First-principles data

## hydrolysis of the Si–O bond of Si(CH3)2(OH)-OSiH3 (a low-k organosilicate cluster model) in aqueous solution, 3 further explicit waters, in pure water, associative path
PBE0-D3(BJ)/SMD//B3LYP-D4 results
remark: this method missed its lab check
Gibbs energy change ΔG for forming the prereaction complex from the separated reactants at 25 °C: 13.4 kJ mol⁻¹
free energy of the adduct intermediate relative to the isolated reactants at 25 °C: 124.5 kJ mol⁻¹
product-complex free energy at 25 °C, referenced to the free reactants: 23.7 kJ mol⁻¹

## gas-phase protonolysis TS for MoO2F2 + HI → MoO2FI + HF, singlet path
ωB97X-D3(BJ) results
Mo-F distance (breaking bond): 2.03 Å
Mo-F Mayer bond order (breaking bond): 0.48
H-I distance (breaking bond): 1.74 Å
H-I Mayer bond order (breaking bond): 0.69
length of the forming Mo–I bond: 2.89 Å
Mayer bond order of the forming Mo-I bond: 0.61

## bare molybdenum(110), reaction MoCl5 → MoCl4* + Cl* at a full inhibitor layer of trimethoxy(phenyl)silane (bound by SiPh(OMe)3 → SiC9H13O3* + ½ H2; 1.3 per nm²), less one molecule per cell,, 1.54 nm² cell
optB88-vdW//r2SCAN+rVV10 results
remark: not checked against measurements; other bonds change too
energy of the adsorbed products relative to the separated reactants: -8.32 eV

## diamond cubic Si, Y_i, net spin 0 μB at charge +3 and 1 μB at charge +2
hybrid DFT (HSE06) results
configuration-coordinate difference ΔQ between the q = +3 and q = +2 equilibrium geometries: 0.79 amu^½ Å
maximum ionic displacement between the +3 and +2 charge states: 0.04 Å